DFT results

* Ba3Ge2O4 [R-3m], V_Ba^0, Ba-rich: r²SCAN+rVV10 formation energy 5.35 eV